DFT results

When gaseous V(SH) (name: (sulfanyl)vanadium) is calculated with binary-encounter-Bethe (BEB) theory on Hartree-Fock orbitals with an ωB97M-V threshold (remark: not checked against measurements; Hartree-Fock's electronic state may differ from DFT's), the maximum of the total ionization cross section σ_ion(E) for electron collisions is 8.45 Å² and the position of the maximum in the electron ionisation cross-section is 56 eV.

When gaseous IrMe3 (name: trimethyliridium) is calculated with binary-encounter-Bethe (BEB) theory on Hartree-Fock orbitals with an ωB97M-V threshold (remark: not checked against measurements; Hartree-Fock's electronic state may differ from DFT's), the maximum of the total ionization cross section σ_ion(E) for electron collisions is 16.1 Å² and the position of the maximum in the electron ionisation cross-section is 72 eV.

When gaseous MoH3 (name: molybdenum trihydride) is calculated with binary-encounter-Bethe (BEB) theory on Hartree-Fock orbitals with an ωB97M-V threshold (remark: not checked against measurements; Hartree-Fock's electronic state may differ from DFT's), the maximum of the total ionization cross section σ_ion(E) for electron collisions is 6.81 Å² and the position of the maximum in the electron ionisation cross-section is 64 eV.

When gaseous MoCl4(NEt2) (name: tetrachloro(diethylamido)molybdenum) is calculated with binary-encounter-Bethe (BEB) theory on Hartree-Fock orbitals with an ωB97M-V threshold (remark: not checked against measurements; its ionization threshold is unsure; Hartree-Fock's electronic state may differ from DFT's), the maximum of the total ionization cross section σ_ion(E) for electron collisions is 28.0 Å² and the position of the maximum in the electron ionisation cross-section is 74 eV.